Computed values

r2SCAN gives NbHfCSi (Pmn2_1, orthorhombic) a density of states N(E) averaged over approximately EF ± 0.2 eV of 0.465 states/eV per atom.
r2SCAN predicts that β-MoB (Cmcm, orthorhombic) ((001) plane strained biaxially by -0.8%) has a minimum optical phonon frequency ω_min at the Γ point (imaginary modes negative) of 212.3 cm-1.
optB86b-vdW gives Sn4Re (I4/mmm, tetragonal) a density of states N(E) averaged over approximately EF ± 0.4 eV of 0.520 states/eV per atom.
r2SCAN+D3(BJ) predicts that KGaGeS4 (I-4) has a minimum optical phonon frequency ω_min at the Γ point (imaginary modes negative) of 78.03 cm-1, a mean clamped-ion dielectric constant of 4.568, a polarization-averaged long-wavelength refractive index of 2.137 and a linear birefringence (e-ray index minus o-ray index) of -0.068.
PBEsol gives NiTaSi4 (R-3m, rhombohedral) an atomic volume of 14.6 Å³/atom.
HSE06 gives gamma-CuTi-type AgTi (uniaxially strained by +2.4% along [110]) a calculated band-gap energy of 0.00 eV.
PET-OMat-S (machine-learned potential) gives ZrSi2 (Cmcm) (-1.5% uniaxial strain along [100]) a minimum optical phonon frequency ω_min at the Γ point (imaginary modes negative) of 156.0 cm-1.
r2SCAN gives Ni2Fe4Ti5Hf (I4/mmm, tetragonal) a density of states N(E) averaged over approximately EF ± 0.4 eV of 0.846 states/eV per atom, a frequency of the highest optical mode at Γ in the computed cell of 319.8 cm-1 and a mixing enthalpy with respect to P4/mmm Hf3Fe2Ni and P4/mmm Ti3Fe2Ni of 22.98 meV/atom.
r2SCAN+D3(BJ)-ATM predicts that Al2GaIn2Sb5 (R3m, rhombohedral) (remark: doubtful: the gap is so narrow that the bands may be inverted) has a me* of 0.05 m0.
PBEsol predicts that Zn2Ag2Cu2Y (Imm2, orthorhombic) has a density of states N(E) averaged over approximately EF ± 0.4 eV of 0.420 states/eV per atom, a G_Hill of 31.60 GPa, a modulus of elasticity (Hill average) of 86.43 GPa, a frequency of the highest optical mode at Γ in the computed cell of 245.5 cm-1, a mixing enthalpy with respect to I4/mmm YCu4Zn2 and I4/mmm YAg4Zn2 of 26.68 meV/atom and an isotropic Poisson ratio (VRH) of 0.368.
PBEsol+D3(BJ) gives Mg5Se2Te3 (I-4m2, tetragonal) a calculated minimum direct energy gap of 2.257 eV.
r2SCAN gives GaPtCoTi (I-4m2, tetragonal) (at 4 GPa) (remark: without LO-TO splitting) a highest optical phonon frequency at Γ of 298 cm-1.
MEAM (force field) predicts that L11 CuPt ((11-20) plane strained biaxially by +1.5%) (remark: without LO-TO splitting) has a highest optical phonon frequency at Γ of 156 cm-1.
PBEsol predicts that PbAg2SiS2Se2 (Fmm2, orthorhombic) has a minimum optical phonon frequency ω_min at the Γ point (imaginary modes negative) of 14.57 cm-1.
HLE17 predicts that In4Sr2BaO9 (R32, rhombohedral) has a calculated band-gap energy of 2.52 eV.
optPBE-vdW predicts that LaCuN (P4/nmm) has an atomic volume of 17.4 Å³/atom.
r2SCAN predicts that AlNiMoW (F-43m, cubic) (at the lattice parameters of TaMoNiAl) has an average nearest-neighbor distance ⟨dNN⟩ of 2.670 Å and a mean bond length between the W site and its 8 nearest neighbours of 2.670 Å.
rSCAN gives Ag5Sn (R32) a density of states N(E) averaged over approximately EF ± 0.2 eV of 0.272 states/eV per atom.
r2SCAN gives Al5P3BiSb (R3m, rhombohedral) a minimum optical phonon frequency ω_min at the Γ point (imaginary modes negative) of 36.02 cm-1.
PBEsol predicts that InNaRb2Cl4 (P2/m, monoclinic) has a frequency of the highest optical mode at Γ in the computed cell of 164.0 cm-1.
r2SCAN predicts that VZr2Ti (F-43m, cubic) (remark: doubtful) has a magnetic moment of 0.17 μB per atom.
r2SCAN gives GaAl3Sb3As (Pmm2) (remark: without LO-TO splitting) a highest optical phonon frequency at Γ of 347 cm-1.
rVV10 gives GaLiSSe (R3m, rhombohedral) a minimum optical phonon frequency ω_min at the Γ point (imaginary modes negative) of -152.3 cm-1.
LDA predicts that Zn4Ca2S2TeSe3 (C2, monoclinic) has a calculated band-gap energy of 1.09 eV.